- Ca3SbN in Pm-3m, +2% uniaxial strain along [110], other dimensions held: GGA-PBEsol computed smallest direct gap 0.322 eV
- CaPbZr2O6 in Amm2: GGA-PBE computed smallest direct gap 3.386 eV
- pyrochlore silver tantalate, biaxially strained by +1.2% in the (110) plane: HSE computed smallest direct gap 3.090 eV
- RuFeS4 in P2/m, +0.5% biaxial strain in the (010) plane: GW (G0W0 from PBEsol) computed smallest direct gap 1.039 eV